We ran HSE06 on a near-interface O vacancy complexed with 2 H atoms at Si<sub>4</sub>O<sub>5</sub>N<sub>2</sub>/Si(001) (4.7 Å deep in a-Si<sub>4</sub>O<sub>5</sub>N<sub>2</sub>, measured from interface 1) (remark: one site in one model; one charge is only metastable; the passivant doesn't stay bonded at the defect; the defect moves or rebonds away from this site; its rebonding leaves an atom further out short of a bond; its depth differs with its charge; this method missed its lab check) and found that its transition level above valence band of Si (+4/0) is -1.25 eV.

When an O vacancy near the interface of a HfO<sub>2</sub> and SiO<sub>2</sub> bilayer on Si(001), HfO<sub>2</sub> outermost (in amorphous HfO<sub>2</sub>, 4.6 Å away from interface 3, which is the second interface between SiO<sub>2</sub> and HfO<sub>2</sub>, with 3 bonds to Hf) is calculated with HSE06 (remark: one site in one model; a metastable level; this method missed its lab check), the transition level above valence band of Si (+1/0) is 0.31 eV, the transition level below conduction band of Si (+1/0) is 0.81 eV, the transition level above valence band of amorphous HfO2 (+1/0) is 3.54 eV, the transition level below conduction band of amorphous HfO2 (+1/0) is 2.01 eV, the transition level above valence band of amorphous SiO2 (+1/0) is 4.17 eV and the transition level below conduction band of amorphous SiO2 (+1/0) is 3.30 eV.

When a single Si vacancy in the near-interface region of Al<sub>2</sub>O<sub>3</sub> on (001)-oriented Si (8.6 Å into the Si from interface 2, the lower (001) face of Si against Al2O3, at a site bonded to 4 Si) is calculated with HSE06 (remark: one site in one model; one charge is only metastable; a nearby site is lower; a lower state of another sort isn't counted; this method missed its lab check), the transition level above valence band of Si (+2/+1) is -0.24 eV, the transition level below conduction band of Si (+2/+1) is 1.37 eV, the transition level above valence band of amorphous Al2O3 (+2/+1) is 3.16 eV and the transition level below conduction band of amorphous Al2O3 (+2/+1) is 2.28 eV.

When an N-vacancy center plus extra F in the near-interface region of the Si<sub>2</sub>N<sub>2</sub>O/Si(001) structure (Si side of interface 1, d = 0.2 Å) is calculated with HSE06 (remark: one site in one model; this method missed its lab check), the transition level above valence band of Si (+2/0) is 0.05 eV.